{"compound": "substitutional Sn on the Ge/Si site at the Ti₅Si₃(0001)/Si₀.₅Ge₀.₅(111) interface", "system": "1.88×10¹⁴ per cm²", "method": "DFT (r2SCAN)", "remark": "another sort of site lies lower; the contact is strongly strained; an idealized interface; this method failed its lab check", "energy relative to the main interface site (in place of Ge, in the first atomic layer of Si0.5Ge0.5) [eV]": 0.43, "energy relative to the main interface site (as an interstitial, in the interior of Ti5Si3) [eV]": 0.76, "energy relative to the main interface site (in place of Ti, in the interior of Ti5Si3) [eV]": 0.83, "energy relative to the main interface site (in place of Si, in the interior of Ti5Si3) [eV]": 0.89}
{"compound": "S in place of Si at the interface of CoSi2(110) on Si(110)", "system": "1.59×10¹⁴ per cm²", "method": "DFT (r2SCAN)", "remark": "the contact is strongly strained; an idealized interface; this method failed its lab check", "energy relative to the main interface site (in place of Si, in the first atomic layer of CoSi2) [eV]": 0.34, "energy relative to the main interface site (in place of Si, in the interior of CoSi2) [eV]": 0.74, "energy relative to the main interface site (in place of Co, in the interior of CoSi2) [eV]": 0.64}
{"compound": "Cl as an interstitial at the interface of Ge on Si(110)", "system": "1.59×10¹⁴ per cm²", "method": "hybrid DFT (HSE06)", "remark": "another sort of site lies lower", "energy relative to the main interface site (as an interstitial, in the interior of Si) [eV]": 0.11, "energy relative to the main interface site (in place of Ge, in the first atomic layer of Ge) [eV]": -0.02, "energy relative to the main interface site (as an interstitial, in the interface) [eV]": 0.00, "energy relative to the main interface site (as an interstitial, in the interior of Ge) [eV]": 0.01}
{"compound": "F in an interfacial interstitial site of the GaP/Si(001) heterostructure", "system": "1.69×10¹⁴ per cm²", "method": "hybrid DFT (HSE06)", "energy relative to the main interface site (as an interstitial, in the interior of Si) [eV]": 0.35, "energy relative to the main interface site (as an interstitial, in the interface) [eV]": 0.00, "energy relative to the main interface site (as an interstitial, in the interior of GaP) [eV]": 0.66}
{"compound": "substitutional As on the Ge/Si site at the Ti₅Si₃(0001)/Si₀.₅Ge₀.₅(111) interface", "system": "1.88×10¹⁴ per cm²", "method": "hybrid DFT (HSE06)", "remark": "another sort of site lies lower; the contact is strongly strained; an idealized interface; the same calculation in r2SCAN failed its lab check", "energy relative to the main interface site (in place of Ge, in the interior of Si0.5Ge0.5) [eV]": 1.45, "energy relative to the main interface site (in place of Ge, in the third atomic layer of Si0.5Ge0.5) [eV]": 0.71, "energy relative to the main interface site (in place of Si, in the second atomic layer of Ti5Si3) [eV]": 0.00, "energy relative to the main interface site (in place of Si, in the interior of Ti5Si3) [eV]": 0.25}
{"compound": "Be in place of Ge or Si at the interface of Ge on Si(001)", "system": "1.69×10¹⁴ per cm²", "method": "DFT (r2SCAN)", "energy relative to the main interface site (in place of Si, in the interior of Si) [eV]": 1.07, "energy relative to the main interface site (in place of Si, in the sixth atomic layer of Si) [eV]": 1.02, "energy relative to the main interface site (in place of Si, in the third atomic layer of Si) [eV]": 0.87, "energy relative to the main interface site (in place of Si, in the second atomic layer of Si) [eV]": 0.77, "energy relative to the main interface site (in place of Si, in the first atomic layer of Si) [eV]": 0.44, "energy relative to the main interface site (in place of Ge, in the first atomic layer of Ge) [eV]": 0.32}
{"compound": "TiSi(111)/Si(001) interface with Ga substituted for Si", "system": "1.12×10¹⁴ per cm²", "method": "DFT (r2SCAN)", "remark": "an idealized interface; this method failed its lab check", "energy relative to the main interface site (in place of Si, in the interior of Si) [eV]": 0.91, "energy relative to the main interface site (in place of Si, in the seventh atomic layer of Si) [eV]": 0.78, "energy relative to the main interface site (in place of Si, in the third atomic layer of Si) [eV]": 0.36, "energy relative to the main interface site (in place of Si, in the first atomic layer of Si) [eV]": 0.00, "energy relative to the main interface site (in place of Si, in the interior of TiSi) [eV]": 0.71}
{"compound": "PtGe₂(100)/Ge(001) interface with Ga substituted for Ge", "system": "1.55×10¹⁴ per cm²", "method": "DFT (r2SCAN)", "remark": "the contact is strongly strained; an idealized interface; this method failed its lab check", "energy relative to the main interface site (in place of Ge, in the third atomic layer of PtGe2) [eV]": 0.16, "energy relative to the main interface site (in place of Ge, in the interior of PtGe2) [eV]": 0.16}
{"compound": "Ga replacing Si at the interface between Si(001) and SiO₂, abrupt interface structure", "system": "1.69×10¹⁴ per cm²", "method": "DFT (r2SCAN)", "remark": "a nearly equal site gives another shift; energies inside the insulator are largely the cost of charging the slab; an idealized interface; this method failed its lab check", "energy relative to the main interface site (in place of Si, in the interior of Si) [eV]": 0.08, "energy relative to the main interface site (in place of Si, in the sixth atomic layer of Si) [eV]": 0.04, "energy relative to the main interface site (in place of Si, in the third atomic layer of Si) [eV]": 0.00, "energy relative to the main interface site (in place of Si, in the second atomic layer of Si) [eV]": 0.02, "energy relative to the main interface site (in place of Si, in the first atomic layer of Si) [eV]": 0.87, "energy relative to the main interface site (in place of Si, in the interior of SiO2) [eV]": 4.61}
{"compound": "NiGe(010)/Ge(001) interface with S substituted for Ge", "system": "1.55×10¹⁴ per cm²", "method": "DFT (r2SCAN)", "remark": "an idealized interface; this method failed its lab check", "energy relative to the main interface site (in place of Ge, in the second atomic layer of NiGe) [eV]": 0.17, "energy relative to the main interface site (in place of Ge, in the interior of NiGe) [eV]": 0.69}
{"compound": "B in place of Si at the interface of GaP on Si(001)", "system": "1.69×10¹⁴ per cm²", "method": "hybrid DFT (HSE06)", "energy relative to the main interface site (in place of Si, in the interior of Si) [eV]": 0.26, "energy relative to the main interface site (in place of Si, in the second atomic layer of Si) [eV]": 0.00}
{"compound": "As impurity on the Si site at the Ag(111)/Si(111) interface", "system": "1.95×10¹⁴ per cm²", "method": "hybrid DFT (HSE06)", "remark": "an idealized interface; the same calculation in r2SCAN failed its lab check", "energy relative to the main interface site (in place of Si, in the interior of Si) [eV]": 1.08, "energy relative to the main interface site (in place of Si, in the third atomic layer of Si) [eV]": 0.47, "energy relative to the main interface site (in place of Si, in the first atomic layer of Si) [eV]": 0.00}
{"compound": "InAs on GaSb(001) with H incorporated interstitially at the interface", "system": "1.33×10¹⁴ per cm²", "method": "DFT (r2SCAN)", "energy relative to the main interface site (as an interstitial, in the interior of GaSb) [eV]": 0.02, "energy relative to the main interface site (as an interstitial, in the interface) [eV]": 0.00, "energy relative to the main interface site (as an interstitial, in the interior of InAs) [eV]": 0.06}
{"compound": "P impurity on the Ge site at the Al(001)/Ge(001) interface", "system": "1.55×10¹⁴ per cm²", "method": "DFT (r2SCAN)", "remark": "an idealized interface; this method failed its lab check", "energy relative to the main interface site (in place of Al, in the interior of Al) [eV]": 0.81}
{"compound": "Ge/Si₀.₂₅Ge₀.₇₅(001) heterojunction with an interfacial Ge or Si atom replaced by Zn", "system": "1.59×10¹⁴ per cm²", "method": "hybrid DFT (HSE06)", "remark": "the alloy is an ordered stand-in", "energy relative to the main interface site (in place of Si, in the interior of Si0.25Ge0.75) [eV]": 0.15, "energy relative to the main interface site (in place of Ge, in the first atomic layer of Ge) [eV]": 0.02, "energy relative to the main interface site (in place of Ge, in the second atomic layer of Ge) [eV]": 0.00, "energy relative to the main interface site (in place of Ge, in the interior of Ge) [eV]": -0.05}
{"compound": "Zn_Ga at the HfN(111)/GaN(0001) interface", "system": "2.85×10¹⁴ per cm²", "method": "DFT (r2SCAN)", "remark": "another sort of site lies lower; a lone dopant may differ; an idealized interface; this method failed its lab check on Si and Ge", "energy relative to the main interface site (in place of Ga, in the interior of GaN) [eV]": 1.15, "energy relative to the main interface site (in place of Ga, in the fifth atomic layer of GaN) [eV]": 0.84, "energy relative to the main interface site (in place of Ga, in the third atomic layer of GaN) [eV]": 0.56, "energy relative to the main interface site (in place of Ga, in the first atomic layer of GaN) [eV]": 0.00, "energy relative to the main interface site (in place of Hf, in the second atomic layer of HfN) [eV]": -0.37}